{"compound": "cubic V6SiP", "space_group": "Pm-3", "method": "r²SCAN", "volume [Å³/atom]": 12.5}
{"compound": "trigonal SrMgGa2Al2", "space_group": "P-3m1", "method": "r²SCAN", "volume [Å³/atom]": 21.6}